First-principles data

PBE gives the ZnCdS2(10-10) surface (P6_3mc, No. 186) (film 6.9 angstroms in thickness) a mean distance to the nearest neighbour of 2.339 Å, a distance between the film's outermost nuclei of 6.129 Å and a shortest distance between two atoms of 2.281 Å.
PBE gives the (11-20) surface of TiTaC2 (R-3m) (9.4 Å film) a mean distance to the nearest neighbour of 2.134 Å, a distance between the film's outermost nuclei of 7.785 Å and a shortest distance between two atoms of 2.058 Å.
PBE predicts that the Cu5Pt(100) surface (C2/m, No. 12) (film 12.9 angstroms in thickness) has a mean distance to the nearest neighbour of 2.589 Å, a distance between the film's outermost nuclei of 10.67 Å and a shortest distance between two atoms of 2.581 Å.
PBEsol predicts that the hexagonal close-packed Ni(10-10) surface (film 8.5 angstroms in thickness) has a mean distance to the nearest neighbour of 2.399 Å, a distance between the film's outermost nuclei of 6.826 Å and a shortest distance between two atoms of 2.377 Å.
PBE predicts that the Cd3S2Se(11-20) surface (P3m1, No. 156) (film 4.3 angstroms in thickness) has a mean distance to the nearest neighbour of 2.507 Å, a distance between the film's outermost nuclei of 2.781 Å and a shortest distance between two atoms of 2.482 Å.
PBE predicts that the AlB2P3(11-20) surface (P3m1, No. 156) (film 3.4 angstroms in thickness) has a mean distance to the nearest neighbour of 1.940 Å, a distance between the film's outermost nuclei of 2.648 Å and a shortest distance between two atoms of 1.855 Å.
PBEsol predicts that the (100) surface of Ag2NiSn (P4/nmm) (8.3 Å film) has a mean distance to the nearest neighbour of 2.631 Å, a distance between the film's outermost nuclei of 6.713 Å and a shortest distance between two atoms of 2.507 Å.
PBE predicts that the (100) surface plane of Z phase (CrNbN) (film 4.5 angstroms in thickness) (remark: doubtful) has a mean distance to the nearest neighbour of 1.975 Å, a distance between the film's outermost nuclei of 3.169 Å and a shortest distance between two atoms of 1.906 Å.